Computed values

Crystal; Symmetry; System; Functional; Result
CaGaCl3; R-3; -; the Bethe-Salpeter equation (on r2SCAN's bands); "lowest singlet exciton binding energy from the Bethe–Salpeter equation 0.822 eV; E(first non-dark singlet) − E(S1) 122 meV; energy of the lowest singlet exciton relative to the lowest triplet 1023.8 meV"
CaCuZnSi2; I-4m2; -; GGA-PBEsol; ρ(300 K) 11 μΩ-cm
K2Dy3O(BO3)3; Cm; -; r²SCAN; "high-frequency dielectric constant 3.10; lowest zone-centre optical mode frequency 48 cm^-1; maximum zone-center phonon frequency with LO-TO splitting 1435 cm^-1"
MgSbO(BO3); Pnma; -; r2SCAN+rVV10; V/N 12 Å³/atom
Li2GeTeO6; R3; no spin; r²SCAN; formation energy from the elements -1.7 eV atom⁻¹
TiCu2Zn; Fm-3m; -; r²SCAN; calculated Eg 0.0 eV
Rb2S3; Cmc2_1; -; r2SCAN+rVV10; calculated min. direct gap 1.64 eV
Zr7Zn; P-6m2; -; GGA-PBEsol; net spin moment 0.0 μ_B/atom
ScOI; Pmmn; -; r2SCAN+rVV10; calculated Eg 2.3 eV
TlMnCrCl6; F-43m; -; r2SCAN+U+rVV10; "crystal density 3.81 g/cm^3; energy above the convex hull of competing phases 117 meV atom⁻¹"
Ni5Be3Si4; R3m; -; r²SCAN; net spin moment 0.0 μ_B/atom
Ra4IrPt; R-3m; -; r²SCAN; formation energy from the elements -0.3 eV atom⁻¹
GeSiCl; P-3m1; -; r2SCAN+rVV10, averaged at 300 K; direction-averaged hole mass 0.54 m_e
Ca3B2N3; Cmmm; -; r²SCAN; calculated Eg 0.0 eV
LiZnAl; Imma; -; r2SCAN, from the optical spectrum; ħω_p (Drude) 5.26 eV
Tl2CdInTe5; Imm2; -; r2SCAN+rVV10; V/N 35 Å³/atom